DFT results

crystal & space group & method & remark & result & experiment \\
\hline
ZnAl2O4 spinel & #227 & r2SCAN0 & - & NAC-corrected ω_max at Γ 862 cm⁻¹ & - \\
orthorhombic Cs2SO4 & - & BLYP & - & NAC-corrected ω_max at Γ 1066 cm⁻¹ & - \\
wolframite-type MgWO4 & P2/c & HSE06 hybrid DFT & - & NAC-corrected ω_max at Γ 945 cm⁻¹ & - \\
CaF2 & #225 & DFT-LDA & - & NAC-corrected ω_max at Γ 487 cm⁻¹; longitudinal-optical (LO) phonon frequency at the Brillouin zone center 487 cm⁻¹ & zone-centre LO phonon 474 cm⁻¹ (fluorite, 300 K) \\
1T-PtS2 & #164 & PBE0 & it relaxed far from the starting structure & NAC-corrected ω_max at Γ 352 cm⁻¹ & - \\
α-Sn & #227 & DFT-LDA & the same as without the splitting, since it has no polar mode & NAC-corrected ω_max at Γ 185 cm⁻¹ & zone-centre LO phonon 200 cm⁻¹ (298 K, semiconducting form) \\
Li2GeO3 & #36 & DFT (PBE) & - & NAC-corrected ω_max at Γ 853 cm⁻¹ & - \\
delafossite CuInO2 & R-3m & r2SCANh & - & NAC-corrected ω_max at Γ 731 cm⁻¹ & - \\
Li3NiCoMnO6 & #5 & PBEsol, harmonic, on the crystal relaxed again in that & - & NAC-corrected ω_max at Γ 624 cm⁻¹ & - \\
Ta4AlC3 MAX phase & - & RPBE & the same as without the splitting, since it is a metal in RPBE & NAC-corrected ω_max at Γ 693 cm⁻¹ & - \\
B2 TlBr & - & r2SCAN meta-GGA & - & NAC-corrected ω_max at Γ 109 cm⁻¹; longitudinal-optical (LO) phonon frequency at the Brillouin zone center 109 cm⁻¹ & zone-centre LO phonon 101 cm⁻¹ (infrared reflectivity oscillator fit) \\
scheelite-type CaWO4 & - & RPBE & - & NAC-corrected ω_max at Γ 883 cm⁻¹ & - \\
powellite (CaMoO4) & - & r2SCAN+rVV10 & - & NAC-corrected ω_max at Γ 920 cm⁻¹ & - \\
URu2Si2 & #139 & rVV10 & the same as without the splitting, since it is a metal in rVV10 & NAC-corrected ω_max at Γ 425 cm⁻¹ & - \\
Nb2CAs MAX phase & P63/mmc & RPBE & the same as without the splitting, since it is a metal in RPBE & NAC-corrected ω_max at Γ 589 cm⁻¹ & - \\
bismuthinite (Bi2S3) & #62 & DFT-LDA & - & NAC-corrected ω_max at Γ 291 cm⁻¹ & - \\
Ag2WO4 & #34 & DFT (PBE) & - & NAC-corrected ω_max at Γ 859 cm⁻¹ & - \\
magnetite (Fe3O4) & Fd-3m & BLYP & the same as without the splitting, since it is a metal in BLYP & NAC-corrected ω_max at Γ 577 cm⁻¹ & - \\
cubic ZrO2 & - & r2SCAN meta-GGA & - & NAC-corrected ω_max at Γ 665 cm⁻¹; longitudinal-optical (LO) phonon frequency at the Brillouin zone center 665 cm⁻¹ & zone-centre LO phonon 680 cm⁻¹ (fluorite) \\
scheelite SrWO4 & I41/a & PBE+U & - & NAC-corrected ω_max at Γ 897 cm⁻¹ & - \\
KPb2Cl5 & P21/c & PBEsol, harmonic, on the crystal relaxed again in that & it relaxed far from the starting structure & NAC-corrected ω_max at Γ 223 cm⁻¹ & - \\
wurtzite CdSe & - & PBE0 & - & NAC-corrected ω_max at Γ 205 cm⁻¹ & zone-centre LO phonon 209 cm⁻¹ (wurtzite, A1) \\
Cs2AgBiBr6 & Fm-3m & PBE+D3 & - & NAC-corrected ω_max at Γ 175 cm⁻¹ & - \\
chalcopyrite ZnGeP2 & I-42d & HSE06+D3 & - & NAC-corrected ω_max at Γ 430 cm⁻¹ & - \\
monoclinic GaTe & C2/m & revPBE+D3 & - & NAC-corrected ω_max at Γ 281 cm⁻¹ & - \\
SbSeI & Pnma & RPBE & it relaxed far from the starting structure & NAC-corrected ω_max at Γ 228 cm⁻¹ & - \\
wulfenite (PbMoO4) & I41/a & revPBE+D3 & D3 may have made this false & NAC-corrected ω_max at Γ 871 cm⁻¹ & - \\
YVO4 & I41/amd & RPBE & - & NAC-corrected ω_max at Γ 908 cm⁻¹ & - \\
β-GaN & - & PBE+D3 & - & NAC-corrected ω_max at Γ 709 cm⁻¹; longitudinal-optical (LO) phonon frequency at the Brillouin zone center 709 cm⁻¹ & zone-centre LO phonon 93 meV (zincblende) \\
AlB2-type MgB2 & - & HSE06 hybrid DFT & the same as without the splitting, since it is a metal in HSE06 & NAC-corrected ω_max at Γ 736 cm⁻¹ & - \\
GdFeO3 & Pnma & r2SCAN+U, harmonic & with Born charges and ε∞ in PBEsol+U & NAC-corrected ω_max at Γ 649 cm⁻¹ & - \\
spinel HgCr2S4 & - & DFT (PBE) & the same as without the splitting, since it is a metal in PBE & NAC-corrected ω_max at Γ 360 cm⁻¹ & - \\